- the reaction NbCl3* → NbCl2* + Cl* on Si-terminated NbSi2(10-12): rev-vdW-DF2 (remark: the surface itself rearranges) d$_{TS}$(Nb-Cl), breaking bond 3.23 Å, TS imaginary mode frequency with a frozen slab (absolute value) 114 cm⁻¹, net Bader charge of the adsorbate at the transition state -0.48 e, zero-point energy contribution to the forward activation barrier -0.02 eV